When a hafnium–tantalum defect pair (Hf(Zr)–Ta(Zr)) in monoclinic ZrO2 in P2_1/c (q = +1) is calculated with r²SCAN, the net atomic charge from Bader analysis for one Zr atom 5.2 Å from the center of the defect is 2.67 e.